First-principles data

Task: estimate the GGA-PBE result for Co2 Fe2 Ni1 (space group No. 44) (remark: doubtful: the cell and its end members may not have kept one structure).
Answer: energy of mixing from Fe2Ni3 and Fe2Co3 in the Immm structure 51.51 meV/atom